Computed values

| Compound | Symmetry | Theory | Formation energy from the elements [eV/atom] |
|---|---|---|---|
| Zr5Zn39 | C2/m, monoclinic | r2SCAN meta-GGA | -0.20 |
| Li2ZnGe | F-43m, cubic | r2SCAN+rVV10 | -0.36 |
| La7Ga16OsO36 | Cm, monoclinic | r2SCAN meta-GGA | -2.47 |
| CaZnIn | Pnma, orthorhombic | r2SCAN+rVV10 | -0.47 |
| K2ZnAlF7 | Imma | r2SCAN meta-GGA | -3.29 |
| monazite-type neodymium arsenate | - | r2SCAN meta-GGA | -2.56 |
| Cu2InGaS4 | I-42m | HSE06 hybrid DFT | -0.68 |
| ZnSc2O4 | Fd-3m, cubic | r2SCAN meta-GGA | -3.18 |
| barium metaniobate | Fm-3m, cubic | HSE06 hybrid DFT | -2.86 |
| Sr3Ag2Ga9 | Immm, orthorhombic | r2SCAN meta-GGA | -0.41 |
| CaMn2O4 | Pbcm, orthorhombic | r2SCAN meta-GGA | -2.50 |
| Ti8O | P-3m1, trigonal | r2SCAN meta-GGA | -0.62 |